Al1 Ni1 in Pm-3m, niobium atoms randomly occupying aluminum lattice sites, 6.1 defects per 100 total sites or 12% of Al sites, initial moments parallel, no phonons, isotropic average, spin-up and spin-down conductivities summed by PBEsol + Kubo-Greenwood (remark: spin mixing could raise it) -> ρ_res 74.4 uOhm cm, ρ_res/c (c = defect concentration) 12 μΩ cm per % of sites
(Ca, Hf) co-substituted perovskite SrTiO₃ (4 Ca on Sr sites and 4 Hf on Ti sites per 8 formula units), SG P1, 1 SQS cell, unstressed, pc axes a ≤ b ≤ c by DFT (LDA) (remark: the same calculation in PBEsol on the r2SCAN+rVV10 structure missed its lab check) -> high-frequency dielectric constant along a 5.22, high-frequency dielectric constant along b 5.17, high-frequency dielectric constant along c 5.17
gaseous PdCl2(cod)⁻, doublet, rearranged, anion of: dichloro(1,5-cyclooctadiene)palladium by ωB97X-D3(BJ) -> Pd Hirshfeld charge 0.49 e, least positive Hirshfeld partial charge among the chlorine atoms -0.62 e, highest Hirshfeld charge on any Cl atom -0.57 e, spin population (Hirshfeld) of the palladium atom 0.78, lowest Hirshfeld spin population on a single Cl atom 0.06, highest Hirshfeld-partitioned spin population at a single Cl center 0.07
reaction Al(dmap)(CH3)2* → Al(dmap)(CH3)* + CH3* on Al/Cu-terminated θ-CuAl2(101), dmap: 1-dimethylamino-2-propoxide by harmonic transition-state theory on optB88-vdW//rev-vdW-DF2 (remark: the same calculation in rev-vdW-DF2 missed its lab check on barriers; the surface itself rearranges) -> log10 k_f(200 °C) in s⁻¹ 5.1, log10 k_f(300 °C) in s⁻¹ 6.2, log10 k_f(400 °C) in s⁻¹ 7.0, log10 of the reverse rate coefficient in s⁻¹ per surface site at 300 °C, for unit coverages of the reacting species 3.7, log10 of the reactive sticking probability at 300 °C 0.0
second transition state in the aqueous cleavage of the Si-O bond of Si(CH3)2-O in the ring Si(CH3)2O(SiH2O)3 (a cluster model of a low-k organosilicate) by F⁻, 3 further explicit waters, etchant at 1 mol/L, associative path; at this point: Si-O breaks by B3LYP-D4/C-PCM -> length of the Si–O bond to the leaving group 2.348 Å, imaginary frequency magnitude 128 cm⁻¹
zinc-blende GaAs in F-43m, interstitial As, net spin 1 μB at charge 0 and 0 μB at charge -1, in a metastable form at charge 0 by HISS -> mass-weighted displacement ΔQ between charge states 0 and -1 8.59 amu^½ Å, maximum ionic displacement between the 0 and -1 charge states 0.43 Å
alpha-Al2O3 in R-3c, W on Al's site, net spin 0 μB at charge -3 and 1 μB at charge -4 by DD-r²SCAN (remark: one charge is never the lowest (negative U); a lower electronic state was found; an unsure charge correction; a lower state was found; such values missed their lab check) -> vertical defect-to-conduction-band transition energy, initial charge -4 3.61 eV, E_em^vert (h⁺ capture, initial q = -4) 6.54 eV
bond-breaking step CH₃CH₂OH* → CH₃CH₂O* + hydrogen adatom on molybdenum (110) with a preadsorbed CH₂CHCH₂ density of 2.7 nm⁻², A = 1.12 nm² by harmonic transition-state theory on r²SCAN+rVV10//rev-vdW-DF2 (remark: the same calculation in rev-vdW-DF2 missed its lab check on clean surfaces' barriers; any barrier to entering the layer is left out) -> log10(reaction probability per collision from the gas) at 300 °C, site blocking by the layer ignored 0.0
Nb1 Si2 in P6₂22, vacancy-mediated Cu diffusion, substitutional on the Si site, paired with V_Si by RPBE on r²SCAN geometries (remark: the same calculation in r2SCAN missed its lab check) -> activation energy of diffusion at a fixed vacancy concentration 0.80 eV
the reaction (CH3)2NNH2* → CH3N(CH2)NH2* + H* on Ru(0001) precovered with 2.5 acac per nm², 1.59 nm² cell, acac: acetylacetonate by harmonic transition-state theory on r²SCAN+rVV10//rev-vdW-DF2 (remark: the same calculation in rev-vdW-DF2 missed its lab check on clean surfaces' barriers; may be too fast, as any rise to the separated fragments isn't counted) -> log10 k_f(200 °C) in s⁻¹ 10.5, log10 k_f(300 °C) in s⁻¹ 10.9, log10 k_f(400 °C) in s⁻¹ 11.2
amorphous InGaZnO₄ surface with 6.9 OH groups per nm², band of the bend of OH bonded to Ga and In (one mode per cell) at the reacting site before the step O-H* + O-Si(SiCl3)Cl2* → (O)2Si(SiCl3)Cl* + HCl (earlier: Si2Cl6 binds at O-H and loses Cl as HCl; SiCl3 = trichlorosilyl), simulation cell of 1.2 nm² by DFT-PBEsol (remark: not checked against measurements; one small patch, and a learned potential made the glass; rough, from few k-points) -> IR band intensity per simulation cell (sum over both field directions parallel to the surface) 240 km/mol
capacitor at V = 0 (film: wurtzite GaN (0001), both electrodes: VN (111) with V termination), slab spanning 8 cation planes, NaCl-structure VN constrained to the film's in-plane lattice, one domain by PBEsol on r²SCAN+rVV10 geometries (remark: the same calculation in HSE06 missed its lab check; an interface reacted; carriers spilled into the film in r2SCAN+rVV10, so barriers and fields reflect a pinned band edge, not the interface; in GaN, electron barriers came out too high and hole barriers too low) -> n-type Schottky barrier with polarisation pointing away from the interface -0.81 eV, n-type Schottky barrier with polarisation pointing towards the interface 1.19 eV, E_F − E_V at the interface that the polarisation points away from 2.67 eV, Φ_p (P pointing toward the interface) 0.68 eV
aminated monoclinic HfO2(001), with 3.8 bridging NH2 and 3.8 bridging OH per nm², surface Hf atom (bonded to 5 O and N, and to C of the adsorbate; 1.3 Å below the adsorbate-free surface's top heavy atom) beside intact adsorbed CO, coverage 0.95 per nm² by PBEsol ΔSCF on r²SCAN+rVV10 geometries (remark: its lab check passed, but had no case like this; the surface is metastable, as it has a lower form; less sure for a transition metal in a compound) -> Hf 4f7/2 CLS relative to the substrate component -0.16 eV
amorphous InGaZn₄O₇ capped with amorphous HfO₂, Zn atom (bonded to 4 O at 1.94 to 2.19 Å; 2.5 Å from the defect's centre; 1.1 Å into the amorphous InGaZn4O7 from the interface) at an O vacancy with added H (charge +3; 1.0 Å into the amorphous HfO2 from the interface) in a stack by HSE06 ΔSCF (remark: atoms' shifts narrowly missed their lab check; one small model of the interface; includes a wider rearrangement of the stack; atoms move off their sites; the passivant doesn't stay bonded at the defect) -> defect-induced shift in the Zn 2p binding energy of the same atom 0.72 eV
elementary step CH₃NC(CH₃)NCH* + O* → CH₃NC(CH₃)NC* + OH* on Co(0001) by harmonic transition-state theory on optB88-vdW//rev-vdW-DF2 (remark: the same calculation in rev-vdW-DF2 missed its lab check on barriers) -> log10(k_f/s⁻¹) at 200 °C, per site at unit coverages 0.1, log10(k_f/s⁻¹) at 300 °C, per site at unit coverages 2.4, log10(k_f/s⁻¹) at 400 °C, per site at unit coverages 4.0, log10 of the reverse rate coefficient in s⁻¹ per surface site at 300 °C, for unit coverages of the reacting species 2.6
cubic diamond (C), Mg(C)-O(C) complex, charge 0, spin 1, about Cs symmetry, nucleus: Mg with 1 O at 1.73 Å and 10 C at 1.83 to 2.59 Å, part of the defect, 2.43 Å from the atom with the most spin by r²SCAN on HSE06 geometries (remark: the ground state is unsure) -> ²⁵Mg quadrupolar coupling constant C_Q 29.8 MHz, Voronoi spin population of the atom 0.066 electrons
rhombohedral Bi₂Se₃ in R-3m, Cuᵢ by DD-RSH-CAM + a hydrogenic model with r²SCAN's band mass (remark: a lower state may be missing; spin-orbit coupling matters here, and is left out; less sure for a partly filled d or f shell; this method missed its lab check) -> transition level ε(+/0) measured from the VBM 0.75 eV, donor ionization energy (+/0) 0.00 eV
H₃PO₄-assisted Si-O hydrolysis step in aqueous etching of SiO₂ (modeled by the Si(OH)₃-OSi(OH)₂F cluster), 3 extra explicit H2O, [etchant] = 1 M, associative pathway by PBE0-D3(BJ)/SMD//B3LYP-D4 (remark: this method missed its lab check) -> Gibbs free energy barrier at 25 °C (largest rise from the reactants or any preceding minimum) 69.6 kJ/mol, log10 of the Eyring rate constant per bond (s⁻¹) at 25 °C and 1 M etchant 0.6
Nb in Im-3m, P on Nb's site at the 1/2⟨111⟩ screw dislocation, Burgers vector 1/2⟨111⟩, line along ⟨111⟩, one defect per 8.5 Å of line by DFT-PBEsol (remark: the same calculation in r2SCAN missed its lab check in other metals) -> E_b to the dislocation, positive if attractive 0.51 eV
an intermediate of the gas-phase ligand exchange Zr(N(CH3)2)4 + BH3 → ZrH(N(CH3)2)3 + BH2N(CH3)2, singlet, with both the old and the new bonds by ωB97X-D3(BJ) -> entropy relative to the separated reactants at 298 K and 1 bar -179.3 J/(mol K), r(Zr–B) for the extra bond linking the two reactants 2.45 Å, order of the additional zirconium-boron bond between the two reacting species from Mayer analysis 0.27, r(Zr–H) for the extra bond linking the two reactants 2.29 Å, order of the additional zirconium-hydrogen bond between the two reacting species from Mayer analysis 0.13, net Hirshfeld charge on the first reactant moiety 0.23 e
amorphous Ga-Zn oxide (Ga:Zn = 1:2), H atom (of a hydroxyl; nearest O at 0.970 and 2.91 Å; its O has Ga at 2.02 Å (which has 4 O), Zn at 2.03 Å (4 O), Zn at 2.24 Å (5 O); H at 1.88 Å) at an O vacancy holding two H (charge +2; as one H on metal and a hydroxyl; the missing O was bonded to 1 Ga and 3 Zn; nearest metals Ga at 1.7 Å, Zn at 2.3 Å, Zn at 2.8 Å, Zn at 3.0 Å and Zn at 3.4 Å) by HSE06 on r²SCAN geometries (remark: such values missed their lab check, which had only other elements; a learned potential made the glass) -> ²H quadrupole coupling constant C_Q 0.290 MHz, η_Q 0.02
the aqueous conversion of [Cu(C9H6NO)(H2O)4]⁺ (octahedral, doublet, ligand bound by 1 phenolic O and 1 ring N) to [Cu(C9H6NO)(H2O)3]⁺ (square pyramidal, doublet, ligand bound by 1 phenolic O and 1 ring N), balanced by liquid water; ligand, in any protonation state: 8-hydroxyquinolinate by r²SCAN-D4/SMD//B3LYP-D4 with no outer waters (remark: not checked against measurements) -> standard Gibbs free energy change at 25 °C -1.5 kJ/mol
Os in P6₃/mmc, vacancy-mediated Ag diffusion, substitutional on the Os site, paired with V_Os by optB86b-vdW on r²SCAN geometries (remark: not checked against measurements) -> in-plane migration barrier, (001) plane 3.05 eV, upper bound on the 3D migration barrier 3.21 eV, highest saddle-point energy for solute jumps, relative to the most stable solute–vacancy pair 1.53 eV, impurity–vacancy binding energy (positive if attractive) 0.52 eV
amorphous InGaZnO_x (In/Ga/Zn molar ratio 1/3/6), O atom (bonded to 2 Ga and 1 Zn; 3.24 Å from the defect) at interstitial H (charge -1; as a hydroxyl; nearest metals Zn at 2.4 Å, In at 2.6 Å, Ga at 2.6 Å, Ga at 2.6 Å and Zn at 2.7 Å) by LAK on r²SCAN geometries (remark: such values missed their lab check; a learned potential made the glass; metals trap two of the electrons, and in HSE06 such forms are almost never as stable as charge +1) -> oxygen-17 quadrupolar coupling C_Q 5.20 MHz
oxidation of the Si–Ge bond in Si(GeH₃)₃-GeH₃ (a cluster model of SiGe) by aqueous H₂O₂ in the presence of F⁻, multi-step oxidation pathway, 3 extra explicit waters, 1 mol L⁻¹ pre-associated etchant by ωB97M-V/SMD//B3LYP-D4 (remark: this method missed its lab check) -> ΔG of the reactant complex vs. separated reactants (25 °C) 22.4 kJ/mol, Gibbs free energy of the first transition state (Si-O bond formation and 2 H transfers) relative to the separated reactants at 25 °C 86.6 kJ/mol, ΔG(separated reactants → intermediate adduct) at 25 °C 77.8 kJ/mol, ΔG‡ of TS2 measured from the separated reactants at 25 °C (Ge–O formation with Si–Ge and O–O scission and H transfer) 118.1 kJ/mol, free energy of the product complex with respect to the isolated reactants at 25 °C -387.2 kJ/mol
polar orthorhombic Hf₀.₅Zr₀.₅O₂ (space group 29) with cation-site Ho at 12.5% and compensating O vacancies on 3.12% of the O sublattice, zero stress, single Hf₁₄Zr₁₄Ho₄O₆₂ SQS, single domain, axis 1 ∥ long axis, axis 3 ∥ P (fluorite reference) by DFT (LDA) (remark: not checked against measurements) -> piezoelectric coefficient e31 0.54 C/m2, piezoelectric coefficient e32 -1.06 C/m2, piezoelectric coefficient e15 0.30 C/m2, piezoelectric coefficient e24 0.93 C/m2
amorphous InGaO_x (In/Ga = 2/1), In atom (bonded to 5 O; to 6 O without the defect; 2.39 Å from the defect) at an O vacancy (charge 0; the missing O was bonded to 2 In and 1 Ga; nearest metals In at 1.7 Å, Ga at 1.9 Å, In at 2.4 Å, In at 3.4 Å and In at 3.4 Å) by DFT (r2SCAN) (remark: not checked against measurements; a learned potential made the glass; it may ionize in a larger cell; with the core hole its sign may differ) -> In 1s binding energy shift in the initial-state approximation, relative to the In mean in the pristine film 0.19 eV, initial-state In 1s core-level binding energy shift relative to the same atom in the defect-free structure 0.37 eV
4H-SiC in P63mc, S on C's site next to a vacancy of Si, 4H polytype, charge 0, spin 1, on the hexagonal site of C and the hexagonal site of Si, about Cs symmetry, nucleus: Si with 4 C at 1.83 to 1.91 Å, 1.83 Å from the atom with the most spin, mean of 2 alike, the lower in isotropic coupling's size of 2 such by hybrid DFT (HSE06) (remark: the isotropic part lacks core polarization) -> isotropic HFCC of ²⁹Si 12.3 MHz, b(²⁹Si) (A∥ = a + 2b) -0.43 MHz
intermediate of the gas-phase ligand exchange Pt(acac)2 + Al(CH3)2Cl → Pt(acac)Cl + Al(acac)(CH3)2, singlet, with both the old and the new bonds; acac: acetylacetonate by ωB97X-D3(BJ) -> entropy relative to the separated reactants at 298 K and 1 bar -174.7 J/(mol K), net Hirshfeld charge on the first reactant moiety 0.16 e
amorphous InGaZnO_x (In/Ga/Zn molar ratio 1/4/1), O atom (bonded to 2 Ga and 1 Zn at 1.84 to 1.96 Å), quenched structure 3, no defects by DFT (r2SCAN) (remark: such values missed their lab check; a learned potential made the glass) -> oxygen-17 quadrupolar coupling C_Q 5.52 MHz, η_Q 0.60
Cu in Fm-3m, randomly placed Ti atoms on Cu sites, 12.0 per 100 lattice sites, atoms at rest, averaged over directions by LDA + Kubo-Greenwood on PBEsol geometries -> ρ_res 115 uOhm cm, ρ_res/c (c = defect concentration) 9.6 μΩ cm per % of sites
NiSi in Pnma, added Mg atom, having taken the site of one Ni, which it pushed off by DFT (r2SCAN) -> Bader charge on Mg 1.60 e, Mg site moment, m(Mg) 0 μB, relaxation volume 22.4 Å³, closest Mg-Ni contact 2.38 Å, closest Mg-Si contact 2.45 Å